DFT results

Q: What does LDA give for Pt3S2Se4 [C2/m, #12] (remark: doubtful)?
A: The density of states within about 0.2 eV of the Fermi level is 0.171 states/eV per atom.

Q: What does PET-OMat-S (machine-learned potential) give for CuCoAl2 [P4/mmm]?
A: The elastic constant C44 is 111.3 GPa, the Poisson's ratio (Hill average) is 0.296, the longitudinal speed of sound in a polycrystal is 6.230 km/s, the transverse speed of sound in a polycrystal is 3.355 km/s and the elastic Debye temperature is 481.3 K.

Q: What does PBEsol give for YNiPdAl3 [P63/mmc, #194]?
A: The density is 5.648 g/cm³, the mean distance to the nearest neighbour is 2.628 Å, the lattice constant a is 5.285 Å, the lattice constant c is 8.143 Å and the mean distance from the Y site to its 18 nearest neighbours is 3.241 Å.

Q: What does PBE give for Pb3SnRu2O9 [P4/mmm, #123] (+0.5% biaxial strain in the (110) plane)?
A: The largest spin moment on one atom is 1.260 μB.

Task: estimate the GW (G0W0 from PBE) result for fluorite-type HgF2 (at 2.5 GPa).
Answer: theoretical band gap 2.58 eV

Task: estimate the PBEsol result for CsCl-type TiRu (+3% uniaxial strain along [001], other dimensions held).
Answer: mean distance to the nearest neighbour 2.664 Å, shortest distance from Ru to its first shell of neighbours 2.664 Å and longest distance from Ru to its first shell of neighbours 2.664 Å

Q: What does PBEsol give for orthorhombic tridymite (SiO2) [C2221, #20] (+0.75% biaxial strain in the (001) plane)?
A: The energy relative to the unstrained cell is 0.168 meV/atom and the mean in-plane stress, positive in tension is 0.491 GPa.

Q: What does PBEsol give for YSc3Ga3N7 [R3m]?
A: The hole mass (harmonic mean over directions) is 0.570 m_e.

Q: What does PET-OMAD-S (machine-learned potential) give for GeBi2Sb2Te7 [P3m1, #156] (remark: doubtful: it includes the strain energy of another functional's geometry)?
A: The formation energy is -0.16 eV/atom.

Task: estimate the PET-OMat-S (machine-learned potential) result for ZnLa4HgSe8 [I-4] (-2% biaxial strain in the (001) plane).
Answer: volume 31.8 Å³/atom

Task: estimate the PET-OMat-S (machine-learned potential) result for Cu2MnSn [Ama2] (remark: not the ground state).
Answer: formation energy 0.08 eV/atom

Q: What does PBEsol give for VP2O7 [P21/c, #14] (-1.6% biaxial strain in the (001) plane)?
A: The lattice constant a is 8.535 Å, the lattice constant b is 5.051 Å, the lattice constant c is 13.13 Å, the density is 2.938 g/cm³, the mean distance to the nearest neighbour is 1.562 Å and the shortest distance from O to its first shell of neighbours is 1.510 Å.

Task: estimate the optB86b-vdW result for PtNiSi2 [Pmc21] (at 10 GPa).
Answer: density of states within about 0.2 eV of the Fermi level 0.223 states/eV per atom

Task: estimate the GW (G0W0 from PBEsol) result for anatase TiO2 [I41/amd] (+3% biaxial strain in the (001) plane, other dimensions held).
Answer: theoretical band gap 3.44 eV
Measurements on unstrained TiO2 (anatase, I41/amd) find a band gap of 3.2 eV.

Task: estimate the PBEsol result for NiAs-type NbS.
Answer: lowest optical phonon at the zone centre (negative if imaginary) 155.0 cm⁻¹

Task: estimate the PBEsol result for Hg3S2Se [Cc, #9].
Answer: formation energy -0.20 eV/atom